With r2SCAN, we obtain for rhombohedral NiTi3S6 (space group R-3) a spin wave stiffness parameter D_sw of 3540 meV Å² and a micromagnetic exchange stiffness of 2.3 pJ/m. With r2SCAN, we obtain for the 189Os Mössbauer spectrum of Pa2Os2In (space group P4/mbm) a signed quadrupole coupling constant (QCC) of Os of 16.20 mm/s, an electric field gradient V_zz at Os of 22.7 ×10²¹ V/m² and a η_Q(Os) of 0.44. With r2SCAN + spin-orbit coupling, we obtain for holes in AgC2N3 (space group P3121) a 900 K Seebeck coefficient when doped to 1e+18 carriers per cubic centimeter of 859 μV K⁻¹, a 900 K Seebeck coefficient when doped to 1e+19 carriers per cubic centimeter of 661 μV K⁻¹, a 900 K Seebeck coefficient when doped to 1e+20 carriers per cubic centimeter of 463 μV K⁻¹ and a 900 K Seebeck coefficient when doped to 1e+21 carriers per cubic centimeter of 266 μV K⁻¹. With HSE06 + spin-orbit coupling, we obtain for electron transport in rhombohedral Ge3As2Se6 (space group R-3m) a 600 K Seebeck coefficient when doped to 1e+21 carriers per cubic centimeter of -90 μV K⁻¹.